When MgCdMo₂N₄ in #164 is calculated with optB88-vdW (remark: doubtful: it includes the strain energy of another functional's geometry), the formation enthalpy is -0.85 eV/atom. We ran DFT (r2SCAN) on Pb₃W₂N₆ in #139 and found that its computed energy gap is 0.00 eV.